## Ta transport along the (11-23)/[1-100] symmetric tilt grain boundary in hexagonal close-packed Ru
RPBE results
remark: the same calculation in r2SCAN missed its lab check
relative energy of substitutional Ta, referenced to the most stable Ta state there: 0.00 eV
energy of the Ta–vacancy pair on the Ru lattice sites above the Ta ground-state configuration there: 1.46 eV
relative energy of the Ta interstitial or interstitialcy, referenced to the most stable Ta state there: 1.55 eV

## Ta diffusion along the coincidence interface of Mo(001) with TiN(001), matched at 8:9 surface cells, rotated by 45°, TiN strained by -0.7% and -0.7%
DFT-PBEsol results
remark: the same calculation in r2SCAN missed its lab check; an idealized interface
relative energy of substitutional Ta, referenced to the most stable Ta state there: 0.00 eV
energy of the Ta–vacancy pair on the Mo lattice sites above the Ta ground-state configuration there: 0.87 eV
relative energy of the Ta interstitial or interstitialcy, referenced to the most stable Ta state there: 2.00 eV

## Ta diffusion in Rh (bulk)
RPBE results
remark: the same calculation in r2SCAN missed its lab check
relative energy of substitutional Ta, referenced to the most stable Ta state there: 0.00 eV
energy of the Ta–vacancy pair on the Rh lattice sites above the Ta ground-state configuration there: 1.60 eV